Simulation summary

| crystal | space group | system | method | remark | result |
|---|---|---|---|---|---|
| Al₂SiO₅ in the amorphous state | - | reaction Si-O + HF → Si-F + H-O of one molecule with one Si-O bond, attack at Si with 4 O nearest neighbors, breaking a typical 1.7 Å bond to O, which has 2 Si and 1 Al neighbors and bond angles of 92° and 139° with that bond | r2SCAN+rVV10 | barely checked against measurements; a learned potential made the glass; other bonds change too; probably about 0.2 eV too low, to judge by coupled cluster on molecules; the search is unsure in glasses with a metal; includes the molecule's move from another atom, where it may react more easily | transition-state energy above the molecule's lowest state beside the bond 1.39 eV |
| alpha-alumina | - | P atom occupying an Al lattice site, in the q = -4 charge state | r²SCAN | such values missed their lab check | defect-induced change in the 1s binding energy of one oxygen atom 2.9 Å from the center of the defect (initial-state model, relative to the perfect crystal) -2.38 eV; initial-state ΔEB(O 1s), defective minus perfect crystal, for a single atom 3.0 Å from the defect centre (lower signed value of 2 site types there) -2.44 eV; initial-state ΔEB(O 1s) w.r.t. perfect crystal (one atom at r = 3.0 Å from defect center, higher-valued of 2 site types at this r) -1.07 eV; defect-induced change in the 1s binding energy of one oxygen atom 4.8 Å from the center of the defect (initial-state model, relative to the perfect crystal) -2.17 eV |
| Ir(211) with adsorbed cyclo-CH₂CH₂CH₂CH₂CH₂CH₂CHCH | - | - | rev-vdW-DF2 | this method missed its lab check | adsorption energy E_ads (negative = bound) -2.38 eV; energy of formation from CH₄(g) and H₂(g) 4.48 eV |
| gaseous Ge(SH)2 | - | name: bis(sulfanyl)germanium | r2SCAN-D4//ωB97X-D3(BJ) | not checked against measurements | first vertical ionization energy 9.15 eV; first adiabatic ionization energy 8.84 eV; electron affinity at the fixed neutral geometry 0.64 eV; EA (adiabatic) 0.98 eV; E(neutral) − E(anion) at the anion's equilibrium geometry 1.49 eV |
| Ca/Hf co-substituted wurtzite Al₀.₇₅Sc₀.₂₅N with cation-site fractions of 8.33% Ca and 8.33% Hf | - | 0 GPa, Al₂₈Sc₁₂Hf₄Ca₄N₄₈ quasirandom supercell, single configuration, one polar domain | r2SCAN+rVV10 | not checked against measurements | C11 276 GPa; C12 148 GPa; C13 130 GPa; C33 191 GPa; C44 94 GPa |
| the gas-phase dissociative ionization e⁻ + GeH2(thf) → GeH(thf)⁺ + H + 2 e⁻ | - | thf: tetrahydrofuran | PBE0-D3(BJ)//ωB97X-D3(BJ) | not checked against measurements | thermodynamic energy threshold E_thr at 0 K 8.75 eV |
| bare TiN(100) | - | surface Ti atom (bonded to 5 N, and to Si of the adsorbate; 0.1 Å below the adsorbate-free surface's top heavy atom) beside intact adsorbed Si2Cl6, coverage 0.86 per nm² | PBEsol ΔSCF on r2SCAN+rVV10 geometries | its lab check passed, but had no case like this; partly dissociated, with a bond stretched by over 18% | ΔEB(Ti 2p3/2) relative to the substrate line -0.13 eV |
| ditantalum nitride | P3̄1m, No. 162 | vacancy-mediated Ag diffusion, occupying the Ta lattice site, associated with a missing Ta atom | r²SCAN | - | QTAIM (Bader) net atomic charge of Ag at the saddle point -0.20 e; transition-state silver magnetic moment 0.0 Bohr magnetons; relaxation volume at the saddle point 1.3 Å3; d_min(Ag-N) at the TS 2.35 angstrom; d_min(Ag-Ta) at the TS 2.85 angstrom |
| C-type dysprosium oxide | - | As atom occupying an O lattice site | r2SCAN with HSE06 band edges | such peaks were too low in GaN; this method missed its lab check on levels | emission peak energy for radiative hole capture in charge state -1 2.43 eV |
| As on Ga's site near the interface of Al2O3 on As-terminated In0.5Ga0.5As(001) | - | 2.2 Å into the In0.5Ga0.5As from interface 2, the lower As-terminated (001) face of In0.5Ga0.5As against Al2O3, at a site bonded to 4 As | HSE06 | one site in one model; shallow levels aren't counted; includes a wider rearrangement of the stack | equilibrium trap charge state with the Fermi level at Ev of In₀.₅Ga₀.₅As 2 e; stable charge state at the CBM of In₀.₅Ga₀.₅As 0.00 e |
| ordered Hf₀.₅Zr₀.₅O₂ | Pc, No. 7 | interstitial C, alloy with ordered site occupancies, in the most stable geometry found along its diffusion pathway | PBEsol | a rival form or path lies close; not checked against measurements | lowest eigenvalue of the elastic dipole tensor in charge state -2, with the Fermi level at the VBM (positive for lattice expansion) 6.1 eV; middle of the three eigenvalues of the elastic dipole P, charge state q = -2, Fermi level pinned at the VBM, P > 0 for expansion 18.3 eV; largest principal value of the elastic dipole tensor in charge state -2 with the Fermi level at the VBM (positive for lattice expansion) 21.5 eV |
| zinc telluride | - | interstitial Ru | r2SCAN+rVV10 | the spin is unsure; a lower state may be missing | N_unpaired (q = +2) 0.0; N_unpaired (q = 0) 2; N_unpaired (q = -2) 0.0; local magnetic moment on the Ru atom in charge state 0, within its PAW sphere 1.71 Bohr magnetons |
| C₂H₆ on Si-terminated RhSi(011) in the MnP structure, indexed with b < a < c | - | - | r2SCAN+rVV10//rev-vdW-DF2 | the same calculation in rev-vdW-DF2 missed its lab check on binding energies | Gibbs free energy change on adsorption (harmonic) at 200 °C and 10 Pa 0.65 eV; Gibbs free energy change on adsorption (harmonic) at 300 °C and 10 Pa 0.84 eV; Gibbs free energy change on adsorption (harmonic) at 400 °C and 10 Pa 1.02 eV |
| wurtzite AlN | P63mc | S on N's site, in its lowest form at each charge | r²SCAN | not checked against measurements | (+/0) level relative to the valence band maximum 4.63 eV; shift per unit pressure of the (+1/0) defect level measured from the valence band edge, ET − EV 14 meV/GPa; pressure derivative of the (+1/0) level depth below the conduction-band minimum 28 meV/GPa |
| the reaction AlHF2* → AlF2* + H* on Al-terminated RuAl(100) | - | - | rev-vdW-DF2 | this method puts whole depositions too far uphill | reaction energy with each species adsorbed separately 0.69 eV |
| In-Ga-Zn oxide (amorphous, 1:3:2 metal atomic ratio) | - | O atom (bonded to 2 Ga and 1 Zn; 2.91 Å from the defect) at interstitial H (charge -1; as H on metal; nearest metals Zn at 1.7 Å, Zn at 1.7 Å, Zn at 2.4 Å, Zn at 3.1 Å and In at 3.1 Å) | LAK on r2SCAN geometries | such values missed their lab check; a learned potential made the glass; usually not the lowest form at this charge | C_Q(¹⁷O) 4.96 MHz |
| SiH3(NiPr2) adsorbed on bare Si0.5Ge0.5(100), with buckled dimers (p(2×2)) | - | coverage 0.82 per nm², intact | RPBE-D3//r2SCAN+rVV10 | the same calculation in r2SCAN+rVV10 missed its lab check; one random arrangement of the alloy | adsorption energy (negative if bound) -0.83 eV |
| LaF₃ bulk | P-3c1 | etch reaction LaF3(s) + 3 CH3OH(g) → La(OCH3)3(g) + 3 HF(g) | HSE06-D3(BJ)//r2SCAN+rVV10 | only r2SCAN+rVV10 has a lab check's verdict | net reaction energy per atom removed 6.26 eV |
| electron ionization of gaseous SnCl₄(NH₃) with neutral loss of SnCl₄ to leave NH₃⁺ and 2 free electrons | - | - | ωB97M-V//ωB97X-D3(BJ) | not checked against measurements | thermodynamic energy threshold E_thr at 0 K 10.73 eV |
| substitutional Mg_Hf defect at the (010) 180° domain wall of Pca2_1 Hf₀.₅Zr₀.₅O₂ | - | tetragonal pattern preserved, polar layers aligned, layered cation ordering alternating along c, charge state -2, defect at (0, 0, 0) in the nonpolar parent cell, one defect per 53 Å² of wall area | PBEsol on r2SCAN+rVV10 geometries | not checked against measurements; the wall slides freely from some places; uncorrected for its images' field, which can attract the wall | defect–domain-wall binding energy (positive = attractive) 0.045 eV |
| isolated S⁰–Sn⁰ atom pair | - | lowest electronic state found, relative to the separated-atom limit | scalar-relativistic r2SCAN | not checked against measurements | V(r = 2 Å) -4.413 eV |
| CrB-type scandium monosilicide | - | r2SCAN-relaxed structure, c < a < b | r2SCAN + Boltzmann transport with a constant relaxation time | this method missed its lab check on Hall coefficients for a constant mean free path; so anisotropic that a polycrystal's value can lie far from the mean | low-field ordinary Hall constant at 295 K for a field applied along the a direction (positive if hole-like) 0.459 ×10⁻¹⁰ m³/C; low-field ordinary Hall constant at 295 K for a field applied along the b direction (positive if hole-like) 3.42 ×10⁻¹⁰ m³/C; ordinary weak-field Hall coefficient at 295 K with the field along the c axis (negative for electron-like carriers) 8.10 ×10⁻¹⁰ m³/C; orientation-averaged normal Hall coefficient at 295 K (low field, negative for n-type conduction) 3.99 ×10⁻¹⁰ m³/C |
| non-crystalline SiO₂ with 4.1 surface OH groups per square nanometer | - | reaction O-H* + Ru(dmpd)2 → O-Ru(dmpd)* + Hdmpd (Ru(dmpd)2 = bis(2,4-dimethylpentadienyl)ruthenium) at a full inhibitor layer of acetic acid (bound by AcOH + OH* → C2H3O2* + H2O; 3.4 per nm²), less one molecule per cell,, lateral cell area: 1.45 nm² | r2SCAN+rVV10 | a spectator ligand has slipped on or left its metal; an unconfirmed saddle; one patch of a glass that a learned potential made; the slab has a lower form | QTAIM charge of the reacting O atom at the transition state -1.49 e; QTAIM charge of the reacting H atom at the transition state 0.40 e; QTAIM charge of the reacting Ru atom at the transition state 0.93 e; QTAIM charge of the reacting C atom at the transition state -0.24 e |
| bixbyite indium oxide | Ia3̄, No. 206 | W atom occupying an In lattice site, charge +3, on the In site with 6 O at 2.13 to 2.23 Å, atom: In with 6 O at 2.13 to 2.40 Å, 3.4 Å from the defect | HSE06 ΔSCF on r2SCAN geometries | such values missed their lab check, which had only other elements | In 3d binding energy shift with respect to the corresponding site in the pristine bulk 1.26 eV; In 3d core-level binding energy shift relative to the average over In sites in the perfect crystal 1.21 eV |
| fragmentation of adsorbed CH₂C(CH)N into CH₂CN and CH adspecies on Si-terminated TaSi₂(101̄2) | - | - | harmonic transition-state theory on RPBE//rev-vdW-DF2 | - | log10(k1/s⁻¹), forward step, T = 200 °C 6.0; log10(k1/s⁻¹), forward step, T = 300 °C 7.3; log10(k1/s⁻¹), forward step, T = 400 °C 8.2; lg(k_rev/s⁻¹) at 300 °C, site-normalised, unit coverages 8.0 |
| boron nitride | F4̄3m, No. 216 | B vacancy, [defect] = 1×10²⁰ cm⁻³, q = -3, ignoring scattering from mobile carriers | HSE06 (partly with r2SCAN force constants) + T-matrix and Boltzmann transport | the same calculation in r2SCAN missed its lab check on dopants that give free carriers; the defect's scattering is probably a little low; a lower structure may have been missed; this charge state may not be the stable one | ⟨τph-def⁻¹⟩ at 3 THz 0.14 ns⁻¹; ⟨τph-def⁻¹⟩ at 4 THz 0.47 ns⁻¹; ⟨τph-def⁻¹⟩ at 6 THz 2.4 ns⁻¹; ⟨τph-def⁻¹⟩ at 8 THz 8.3 ns⁻¹; ⟨τph-def⁻¹⟩ at 12 THz 61 ns⁻¹; ⟨τph-def⁻¹⟩ at 16 THz 150 ns⁻¹ |
| oxygen atom at a regular site near the amorphous Al₂O₃/amorphous InGa₃Zn₂O₈ interface | - | 3.0 Å into the amorphous Al2O3 from interface 1, total charge +1, reaction: O-H → H on another O, sought towards the channel's middle | r²SCAN | one path at one site in one model; not checked against measurements | forward energy barrier 0.61 eV; reverse reaction barrier 0.33 eV; reaction energy (negative = exothermic) 0.29 eV |
| diamond cubic Si | Fd-3m | F on Si's site, neutral, 1 unpaired electron, F relaxed off the site, like an interstitial beside a vacancy | HSE06 | rough, as its spin state depends on the k-points; rough, as an atom is too loosely held to be harmonic | on-site force constant of F along the softest direction 1.2 eV/Å²; F self-force constant in the principal direction of intermediate stiffness 1.8 eV/Å²; on-site force constant of F along the stiffest direction 25.6 eV/Å² |
| decomposition of C₂H₅* into CH₃CH* and H* over Ni/Si-terminated NiSi(010) (lattice constants ordered b < a < c) | - | - | optB88-vdW//rev-vdW-DF2 | not checked against measurements | reaction energy with each species adsorbed separately -0.05 eV |
| the gas-phase ion-pair formation e⁻ + GeClBr3 → GeClBr2⁺ + Br⁻ + e⁻ | - | - | CCSD(T)//ωB97X-D3(BJ) | not checked against measurements | thermodynamic energy threshold E_thr at 0 K 8.04 eV |
| F-covered Pt(111) (0.9 F atoms per nm² on the terrace) | - | etch step *Pt + *F → PtF(g) (the Pt is an adatom, and takes F from the terrace), lateral cell area of 1.07 nm² | r2SCAN+rVV10 | its electronic state is in doubt; the saddle may be that of another motion | Bader atomic charge of the reacting platinum atom in the transition-state structure 0.00 e; Bader atomic charge of the reacting fluorine atom in the transition-state structure -0.61 e |
| HfSiO₄ in the amorphous state | - | one He atom, in the ring of 3 Hf, 4 Si and 7 O forming one cell's limiting constriction, whose centre lies 1.92 Å from the nearest atom of the undistorted network, shortest contact 2.16 Å for He···O | rev-vdW-DF2 on r2SCAN+rVV10 geometries | not checked against measurements; a learned potential made the glass | permeation barrier (highest point on the lowest-barrier path through the glass, relative to the free gas) 0.79 eV; overall diffusion barrier along the optimal minimum-energy path (MEP) through the glass, referenced to the lowest-energy site 0.85 eV |